## HfSiO4 (space group I41/amd), Y on Hf's site next to Y on Hf's site
PBE0 results
acceptor ionization energy (0/-): 0.90 eV
double acceptor level (-/2-) above Ev: 1.17 eV

## Ta4AlGeC2(10-11) slab (space group P-6m2), terminated by a half-occupied layer of C over Al and, on the other side, terminated by a half-occupied layer of C over Ge
r2SCAN meta-GGA results
avg. surface energy γs: 2.25 J/m²
mean tensile surface stress averaged over in-plane directions: 1.7 N/m

## Cu2InAlS4(102) slab (space group I-4), terminated by S over Cu2InAlS3 and, on the other side, terminated by Cu2InAlS3 over S
r2SCAN meta-GGA results
avg. surface energy γs: 0.63 J/m²
height of occupied surface states above the valence-band maximum (VBM): 0.30 eV
mean tensile surface stress averaged over in-plane directions: 0.3 N/m

## HgCdTe2(10-1) slab (space group Cm), terminated by HgCdTe2 over HgCdTe2, from the bulk band edges
HSE06 hybrid DFT results
electron affinity: 4.8 eV

## La6Pd13Zn4 (space group Im-3m), dilute Ge solute
r2SCAN meta-GGA results
remark: it replaces Pd
E_sol at the solubility limit: 0.20 eV
volume change of the host lattice: 4.9 Å³ per solute atom

## AgZnGaTe3 (space group Cm), Ga vacancy
r²SCAN+rVV10 with HSE06 band edges results
remark: further charges may be stable
unpaired electron count at charge -2: 1
unpaired electron count at charge -3: 0.00

## Tb6FeSb2 (space group P-62m), (10-10) surface, ending in Tb over Sb
r²SCAN+rVV10 results
γ_surf: 1.1 J/m²

## Sc4In2O9 (space group P-3c1), In vacancy
r²SCAN with HSE06 band edges results
double donor level (2+/+) above Ev: 1.09 eV
double donor level (2+/+) below Ec: 4.34 eV
donor level (+/0) above Ev: 1.22 eV
donor ionization energy (+/0): 4.20 eV
triple acceptor level (2-/3-) above Ev: 1.83 eV
triple acceptor level (2-/3-) below Ec: 3.60 eV

## Mg2C3 (space group C2/m), Si substitutional on C, site 2a at 0 0 0
HSE06 hybrid DFT results
acceptor ionization energy (0/-): 1.62 eV
acceptor level (0/-) below Ec: 0.68 eV
double acceptor level (-/2-) above Ev: 1.90 eV
double acceptor level (-/2-) below Ec: 0.40 eV

## CaSnO3 (space group R-3), Ca on Sn's site
r²SCAN with HSE06 band edges results
remark: further charges may be stable
free-to-bound emission linewidth at room temperature (electron capture in charge state -1): 0.68 eV

## MgZnSe2(100) slab (space group Pmn2_1), terminated by MgZnSe2 over MgZnSe2, from the bulk band edges
HSE06 hybrid DFT results
ionisation energy: 6.5 eV

## CTAS (Ca3Al3TaSi2O14), (10-10) surface, terminated by O over Ca
r2SCAN meta-GGA results
γ_surf: 1.1 J/m²